{"formula": "RuW2Nb2Ta", "sg": "Cmmm", "xc": "PET-OMAD-S (machine-learned potential)", "remark": "without LO-TO splitting", "highest zone-center phonon frequency [cm-1]": 223}
{"formula": "Cs2Sn2Cl5I", "sg": "Amm2", "case": "-2% biaxial strain in the (001) plane", "xc": "DFT (r2SCAN)", "energy relative to the unstrained cell [meV/atom]": 5.117, "mean in-plane stress, positive in tension [GPa]": -1.141}
{"formula": "Zn4N2BrI", "sg": "R-3m", "xc": "PET-MAD-S 1.6 (machine-learned potential)", "remark": "without LO-TO splitting", "highest zone-center phonon frequency [cm-1]": 395}
{"formula": "Na2Al2SSe3", "sg": "C2", "xc": "DSH", "calculated band gap [eV]": 4.8}
{"formula": "Rb2CuAgZn2Se4", "sg": "C2/m", "case": "-2.4% uniaxial strain along [100]", "xc": "SCAN+rVV10", "calculated smallest direct gap [eV]": 2.071}
{"formula": "Ga4N2PAs", "sg": "Pmm2", "xc": "hybrid DFT (HSE06)", "calculated band gap [eV]": 0.0}
{"formula": "SrCdBiF", "sg": "P4/nmm", "case": "-1% uniaxial strain along [110]", "xc": "hybrid DFT (HSE06)", "lowest optical phonon at the zone centre (negative if imaginary) [cm⁻¹]": 47.70}
{"formula": "ZnCd2O3", "sg": "Cc", "xc": "DFT (PBEsol)", "volume [Å³/atom]": 14}
{"formula": "In4Al2P3Sb3", "sg": "P3m1", "case": "-0.8% uniaxial strain along [11-20]", "xc": "DFT (r2SCAN)", "energy relative to the unstrained cell [meV/atom]": 0.324, "uniaxial stress, positive in tension [GPa]": -0.560}
{"formula": "NbTaSi3C5", "sg": "P3m1", "xc": "DFT (r2SCAN)", "phonon-limited resistivity at 300 K [μΩ cm]": 167}
{"formula": "Al3As2Sb", "sg": "P3m1", "case": "1 GPa", "xc": "hybrid DFT (HSE06)", "calculated smallest direct gap [eV]": 1.093}
{"formula": "PdNi2Ga", "sg": "P4/mmm", "xc": "DFT (PBEsol)", "lowest optical phonon at the zone centre (negative if imaginary) [cm⁻¹]": 126.0}